| formula | space group | functional | result |
|---|---|---|---|
| FeKCs2Cl6 | Fm-3m | r²SCAN+U+rVV10 | nearest-neighbour Fe–Cl distance 2.39 Å; nearest-neighbour K–Cl distance 2.93 Å; nearest-neighbour Cs–Cl distance 3.77 Å |
| UYSr2S6 | P21/c | r²SCAN+rVV10 | nearest-neighbour U–S distance 2.60 Å; nearest-neighbour Y–S distance 2.70 Å; nearest-neighbour Sr–S distance 2.97 Å |
| LaAsSe | I4/mmm | r²SCAN+rVV10 | DOS-weighted average of E − E_F over occupied As 4p states -2.20 eV; Se 4p electron count per atom (filled states) 4.6; DOS-weighted average of E − E_F over occupied Se 4p states -2.06 eV |
| AlMoHf2 | P4/mmm | r2SCAN meta-GGA | nearest-neighbour Hf–Mo distance 2.85 Å; nearest-neighbour Hf–Al distance 2.94 Å |
| Ca3ScTa3N8 | R-3m | r2SCAN meta-GGA | K_0 178 GPa |
| V2SrO6 | C2/m | r2SCAN meta-GGA | hole effective mass at 5 degrees from the crystallographic a direction 1.1 m_0; hole effective mass at 5° from the c* axis 2.8 m_0; effective mass of holes in the b direction 6.3 m_0 |
| VHg3O2F6 | C2/m | r²SCAN+U+rVV10 | μ_V 0.79 Bohr magnetons |
| La4SiSbSe2 | P2/m | r²SCAN+rVV10 | ratio of absorption cross-section to particle volume for a small sphere suspended in water at wavelengths of 400 to 700 nm 13 μm²/μm³; ratio of absorption cross-section to particle volume for a small sphere suspended in water at wavelengths of 700 to 1350 nm 6.9 μm²/μm³ |
| natrochalcite-type Mo2Co2NaO10H3 | - | r²SCAN+U | elastic constant C11 130 GPa; elastic constant C12 41.3 GPa; elastic constant C13 51.6 GPa; elastic constant C22 99.7 GPa; elastic constant C23 34.8 GPa; elastic constant C33 102 GPa |
| AlInSr2S5 | Cmc21 | r2SCAN meta-GGA | a-axis electron effective mass 0.28 m_0; effective electron mass in the b direction 0.50 m_0; conduction-band effective mass along c 0.68 m_0 |
| RhFe6Si | P4/mmm | r2SCAN meta-GGA | saturation magnetic polarisation J_s 2.05 T; P(E_F) -49 % |
| K2B4O9H4 | Pbcn | r2SCAN meta-GGA | rigidity modulus 15.1 GPa; Young's modulus 39.0 GPa; Poisson ratio 0.30; mass density 2.19 g/cc; incompressibility K 30.5 GPa; elastic anisotropy (universal index) 1.3 |
| Cr6MgGe6 | Amm2 | r2SCAN meta-GGA | ⟨V_Bader⟩(Mg) 6.3 Å^3; ⟨V_Bader⟩(Cr) 12.1 Å^3; ⟨V_Bader⟩(Ge) 20.3 Å^3 |
| AlIn4Sc5 | P4/mmm | r2SCAN meta-GGA | Sc 3d electron count per atom (filled states) 1.9; DOS-weighted average of E − E_F over occupied Sc 3d states -1.47 eV; In 5s electron count per atom (filled states) 1.1; DOS-weighted average of E − E_F over occupied In 5s states -5.94 eV; In 5p electron count per atom (filled states) 2.4; DOS-weighted average of E − E_F over occupied In 5p states -2.58 eV |
| RhRu3Y4 | Pmmm | r2SCAN meta-GGA | nearest-neighbour Y–Ru distance 2.92 Å; nearest-neighbour Y–Rh distance 2.94 Å |
| Be2ZnSe3 | Cc | r2SCAN meta-GGA | linear pressure coefficient of E_g -28.0 meV/GPa; theoretical band gap volume deformation potential 2.08 eV; theoretical hydrostatic deformation potential of the lowest direct gap (dE/d ln V) 1.87 eV; incompressibility K 74.3 GPa |
| Cs3AsSe4 | Pnma | r²SCAN+rVV10 | mean atoms-in-molecules (AIM) charge on Cs 0.79 e; mean atoms-in-molecules (AIM) charge on As 0.68 e; mean atoms-in-molecules (AIM) charge on Se -0.76 e |
| Sn4Sr12N3 | P4/mmm | r2SCAN meta-GGA | number of electrons per f.u. not assigned to any atom 0.42 |
| Au6Cu6Y | Immm | r2SCAN meta-GGA | unscreened intraband plasma energy 5.28 eV; minimum principal-axis bare plasma energy ħω_p,min 4.57 eV; −Re(ε)/Im(ε) at a wavelength of 633 nm 0.89; solar absorptivity of the opaque material 27 %; visible light transmission (VLT) through a 10 nm film 34 %; hyperbolic bandwidth 0.00 eV |
| Rh3Fe2Mg | P4/mmm | r2SCAN meta-GGA | bare plasma frequency ω_pl 4.59 eV; root mean square (RMS) electron velocity on the Fermi surface 9.63 ×10⁵ m/s; product of resistivity and mean free path 23.2 ×10⁻¹⁶ Ω m²; ħω_p,min 3.68 eV; ω_p,max 4.98 eV; product of resistivity and electron mean free path along the most favourable axis 19.4 ×10⁻¹⁶ Ω m² |
| Rh3MgC | Pm-3m | r2SCAN meta-GGA | rigidity modulus 103 GPa; Young's modulus 268 GPa; Poisson ratio 0.30; mass density 8.72 g/cc; incompressibility K 218 GPa; elastic anisotropy (universal index) 0.31 |
| ZrCuF6 | I4/mmm | r²SCAN+U | convex hull distance ΔE_hull 43 meV per atom; mass density 3.43 g/cc |
| W3TiB4 | Pmm2 | r2SCAN meta-GGA | ratio of absorption cross-section to particle volume for a small sphere suspended in water at wavelengths of 400 to 700 nm 14 μm²/μm³; ratio of absorption cross-section to particle volume for a small sphere suspended in water at wavelengths of 700 to 1350 nm 4.6 μm²/μm³ |
| Fe9Zr2Y | R-3m | r2SCAN meta-GGA | rigidity modulus 78.3 GPa; Young's modulus 198 GPa; Poisson ratio 0.26; mass density 7.28 g/cc; incompressibility K 139 GPa; elastic anisotropy (universal index) 0.08 |